Q: What does HSE06+D3(BJ) give for NbSnS2Se2 in P-3m1, #164 ((0001) biaxial strain, ε∥ = +1%, ε⊥ = 0)?
A: The theoretical band gap is 0.00 eV.

Q: What does GLLB-SC give for KRb3Li4Te4 in I4mm, #107 (under biaxial strain of -1% in the (001) plane)?
A: The theoretical band gap is 4.72 eV.

Q: What does r2SCAN give for Sc4CSeS2 in F222?
A: The theoretical band gap is 0.00 eV.

Task: estimate the r2SCAN result for Al3SbO7 in R3m, #160.
Answer: theoretical band gap 2.64 eV